Simulation summary

| compound | space group | system | theory | remark | result |
|---|---|---|---|---|---|
| O vacancy decorated with 2 H atoms near the amorphous Al2O3/amorphous InGaZn4O7 interface | - | within non-crystalline InGaZn4O7, 6.4 Å from interface no. 1 | TASK | one site in one model; the passivant doesn't stay bonded at the defect; a nearby site is lower; a lower state of another sort isn't counted; includes a wider rearrangement of the stack; the same calculation in HSE06 missed its lab check | thermodynamic charge-state transition energy (+4/+2) measured from the valence band top of amorphous InGaZn4O7 1.25 eV |
| amorphous phase of In-Ga-Zn-O with 2:1:1 cation stoichiometry | - | Ga atom (bonded to 4 O; 3.02 Å from the defect) at interstitial H (charge +1; as a hydroxyl; nearest metals Zn at 2.6 Å, In at 2.6 Å, In at 2.6 Å, Zn at 3.0 Å and Ga at 3.0 Å) | LAK on r²SCAN geometries | such values missed their lab check; a learned potential made the glass | ⁷¹Ga C_Q -19.6 MHz |
| adsorbate-free β-Si3N4(0001) | - | surface Si atom (bonded to 3 N, and to O of the adsorbate; 0.3 Å below the adsorbate-free surface's top heavy atom) beside reacted acetic acid (split into C2H3O (on N and Si) and OH (on Si)), θ = 0.67 nm⁻² | r²SCAN on r²SCAN+rVV10 geometries | the surface is metastable, as it has a lower form; other products may be lower | ground-state Bader charge of Si 3.08 e; atoms-in-molecules (AIM) charge on Si with the core vacancy present and its charge counted 3.07 e |
| methylated amorphous SiO2 with 2.8 Si-CH3/nm² and 1.4 OH/nm² (model of SiOCH) | - | reaction Ru(PhEt)(Et-chd) → Ru(PhEt)* + Et-chd (Ru(PhEt)(Et-chd) = (1-ethyl-1,4-cyclohexadiene)(ethylbenzene)ruthenium), surface cell area 1.45 nm² | r²SCAN+rVV10 | this method missed its lab check on barriers; a lower path may exist; from a constrained structure, not a true saddle; one patch of a glass that a learned potential made; the slab may have a lower form | activation energy from the adsorbed state 1.84 eV; apparent barrier (transition state vs. separated reactants) 0.93 eV |
| tungsten (W) | Pm-3n | cobalt diffusing by the vacancy mechanism, replacing tungsten, with a tungsten-site vacancy as its partner | r²SCAN | this method missed its lab check on differences between solutes | activation energy for diffusion including vacancy formation, thermal equilibrium vacancies 6.65 eV; diffusion activation energy at constant vacancy concentration 2.89 eV |
| acetylacetone (enol) adsorbed on a free sheet of graphene | - | molecular adsorption, coverage 0.77 nm⁻² | rev-vdW-DF2//r²SCAN+rVV10 | - | E_ad (negative values indicate attraction to the surface) -0.52 eV |
| H-transfer step from adsorbed CHCHCHCHCH to the Ir(111) surface, CHCHCHCHCH* → CHCHCHCHC* + H* | - | - | rev-vdW-DF2 | - | breaking C-H bond distance at the TS 1.44 Å; ν‡ (magnitude of the imaginary frequency, fixed slab) 742 cm⁻¹; net Bader charge on the adsorbate in the activated complex -0.45 e; ZPE difference between transition state and initial state -0.12 eV |
| gaseous HSO2⁻ | - | singlet, anion of: hydridodioxosulfur | ωB97X-D3(BJ) | - | centre-to-ligand S–O distance 1.499 Å; R_S–H 1.412 Å; H–S–O angle 100 deg; O–S–O angle 114 deg |
| atomic H adsorbed on Ru(0001) precovered with 1.9 PhEt per nm² | - | 1.59 nm² cell, PhEt: ethylbenzene | r²SCAN+rVV10//rev-vdW-DF2 | the same calculation in rev-vdW-DF2 missed its lab check on clean surfaces | E_f [reference species: H2(g)] -0.62 eV |
| the gas-phase dissociative electron attachment e⁻ + CoOCl2 → CoOCl⁻ + Cl | - | - | CCSD(T)//ωB97X-D3(BJ) | not checked against measurements; some of this molecule's thresholds have a large triples correction | E_th (thermochemical, 0 K) -0.94 eV |
| gas-phase reaction GaEt3 + NH3 → GaEt2(NH2) + C2H6 | - | - | transition-state theory on ωB97M(2)//PBE0-D3(BJ) | not checked against measurements; the barrier from the reactants' complex may be much higher | log10(k′/s⁻¹), with k′ the pseudo-first-order rate constant at 100 Pa co-reactant and 200 °C -5.4; log10(k′/s⁻¹), with k′ the pseudo-first-order rate constant at 100 Pa co-reactant and 300 °C -4.0; log10(k′/s⁻¹), with k′ the pseudo-first-order rate constant at 100 Pa co-reactant and 400 °C -2.9 |
| a free-standing (110) film of 8 cation layers cut from polar orthorhombic (Pca21) ZrO2 | - | polar axis c, with 5 H2O taken up on each face per 37 Å² cell | r²SCAN+rVV10 | not checked against measurements | (d_1,2 − d_bulk)/d_bulk for cation planes numbered from the surface (mean over both sides of the slab) 1.8 %; (d_2,3 − d_bulk)/d_bulk for cation planes numbered from the surface (mean over both sides of the slab) -1.0 %; (d_3,4 − d_bulk)/d_bulk for cation planes numbered from the surface (mean over both sides of the slab) 1.4 %; (d_4,5 − d_bulk)/d_bulk for cation planes numbered from the surface (mean over both sides of the slab) -0.7 % |
| oxygen vacancy in 3:1:2 amorphous In-Ga-Zn oxide (In:Ga:Zn cation ratio) | - | - | HSE06 (relaxed in HSE06) + transition-state theory with r²SCAN prefactors | a learned potential made the glass; not checked against measurements | standard deviation among samples of the activation energy of the defect diffusivity D, charge +2, 100 to 400 °C 0.19 eV |
| gas-phase reaction GaCl2(OSiH3) → GaCl2 + OSiH3 | - | - | a collision-limit estimate on ωB97M-V//PBE0-D3(BJ) | not checked against measurements | log10 of the upper-bound first-order rate constant (s⁻¹) in the high-pressure limit at 200 °C -28.1; log10 of the upper-bound first-order rate constant (s⁻¹) in the high-pressure limit at 300 °C -19.9; log10 of the upper-bound first-order rate constant (s⁻¹) in the high-pressure limit at 400 °C -14.2 |
| aqueous [Si(C3H2O4)(OH)4]²⁻ ion | - | trigonal bipyramidal, singlet, ligand bound by 1 carboxyl O; ligand, in any protonation state: malonate | ωB97M-V/SMD//B3LYP-D4 with 12 explicit outer waters | a species often fell apart among outer waters | summed IAO partial charge of the outer waters -0.44 e |
| alpha-Ga2O3 | R-3c | Al on Ga's site, neutral, 1e20 defects/cm³, averaged over directions | r²SCAN + T-matrix and Boltzmann transport | this method missed its lab check | k_L (T = 200 K) 27.0 W/m-K; k_L (T = 400 K) 11.5 W/m-K; k_L (T = 600 K) 7.43 W/m-K |